- Ba2NdNbO6 (Fm-3m), holes: DFT-HSE06 maximum S²σ/τ at 300 K 34 ×10¹⁰ W/(m K² s), maximum S²σ/τ at 600 K 67 ×10¹⁰ W/(m K² s), maximum S²σ/τ at 900 K 94 ×10¹⁰ W/(m K² s)
- BaSr3Bi2O (I4mm): r²SCAN+rVV10 and r²SCAN averaged LO-phonon energy E_LO 22 meV
- La2Cl5 (P2_1/m, no. 11), at 600 kelvin: r²SCAN+rVV10 frequency ω at which the normalized cumulative κ_L reaches 50% 40 cm^-1, frequency ω at which the normalized cumulative κ_L reaches 90% 89 cm^-1
- Ca2HoTaO6 (P2_1/c, no. 14), at 600 kelvin: DFT-r2SCAN frequency ω at which the normalized cumulative κ_L reaches 50% 58 cm^-1, frequency ω at which the normalized cumulative κ_L reaches 90% 289 cm^-1